DFT results

rev-vdW-DF2 gives the elementary step CHC* + * → C2* + H* on Al$_3$Ta(110) with Al termination (remark: not checked against measurements) a ΔE$_{rxn}$ (species adsorbed separately) of 0.76 eV.
r2SCAN meta-GGA predicts that a Ga atom (bonded to 4 O; 2.59 Å from the defect) at interstitial H (charge -1; as a hydroxyl; nearest metals Zn at 2.4 Å, Zn at 2.4 Å, Zn at 2.5 Å, Zn at 2.5 Å and Ga at 2.6 Å) in InGaZnO$_4$ (amorphous, low density, 4.75 g/cm³) (remark: not checked against measurements; a learned potential made the glass; it may ionize in a larger cell; metals trap two of the electrons, and in HSE06 such forms are almost never as stable as charge +1; without the cell's charged background, about 0.2 eV higher per unit of positive charge; with the core hole its sign may differ) has an initial-state Ga 1s core-level binding energy shift relative to the Ga average in the defect-free film of -0.27 eV and an initial-state ΔBE(Ga 1s) vs. the same atom without the defect of -0.39 eV.
PBEsol on HSE06 geometries predicts that a Si vacancy with added 2 H (charge +1; spin moment 1 μB; 3.8 Å into the Si from the interface; nearest its centre are H at 1.0 Å, H at 1.0 Å and Si at 2.2 Å) in a stack of Si$_3$N$_4$/Si(001) stack (remark: atoms' shifts narrowly missed their lab check; one small model of the interface) has a defect-induced Si 2p BE shift in the initial-state approximation (one atom, 3.7 Å from the defect center) of 0.06 eV, an initial-state Si 2p binding-energy shift caused by the defect (mean over 2 atoms 3.9 Å from the defect's centre, the 4th highest in value of 4 sorts there) of 0.05 eV, a defect-induced ΔE$_B$(Si 2p) (initial state, one atom 3.9 Å from the defect center, 3rd highest of 4 distinct values there) of 0.08 eV, a defect-induced Si 2p core-level binding energy shift (initial-state approximation, single atom at 3.9 Å from the defect centre, 2nd highest in value of 4 groups there) of 0.14 eV, a defect-induced Si 2p core-level binding energy shift (initial-state approximation, single atom at 3.9 Å from the defect centre, highest-valued of 4 groups there) of 0.21 eV and an initial-state Si 2p core-electron binding energy shift (ΔCEBE) induced by the defect on one atom lying 4.0 Å from its centre, the lower in value of 2 classes at that radius of 0.09 eV.
HISS gives a Si dangling bond (backed by three N) near the interface of Si3N4 on the polar faces of Al0.25Ga0.75N (1.0 Å into the amorphous Si3N4 from interface 2, the N face, (000-1), of Al0.25Ga0.75N against Si3N4, total charge +1, reaction: Si-H + H on an anion → bare Si + H2) (remark: one path at one site in one model; the bonds that change differ from those named; not checked against measurements) an E$_{IS}$ relative to isolated DB⁰ + H$_2$(g) + h⁺ at the Al$_{0.25}$Ga$_{0.75}$N VBM of -5.11 eV and an E$_{saddle}$ w.r.t. isolated dangling bond (q = 0) + H$_2$(g) + hole at the Al$_{0.25}$Ga$_{0.75}$N VB edge of -3.13 eV.